Simulation summary

Compound; Theory; Remark; ΔGr at 700 K and 1 bar [kJ/mol]
gas-phase reaction [ZnMe(NMe2)]2 → 2 ZnMe(NMe2); ωB97M-V//PBE0-D3(BJ); not checked against measurements; -4